First-principles data

Calculations on a (110) slab of inverse trirutile Cr2WO6 with r²SCAN+U+rVV10 yield an electron affinity χ from a semilocal functional of 5.30 eV and an IE (semilocal DFT) of 7.05 eV.

With r²SCAN+U, we obtain for Pb2MgTeO6 (C2/m) an E_form of -1.71 eV atom⁻¹.

Calculations on YPd3Al2 intermetallic (Imma) with r²SCAN+rVV10 yield a surface energy of the most stable facet and termination of 1.63 J/m^2.

Calculations on the (001) surface of stannite Cu2ZnSiTe4 (I-42m) with r²SCAN+rVV10 yield an E_surf of 0.52 J/m^2.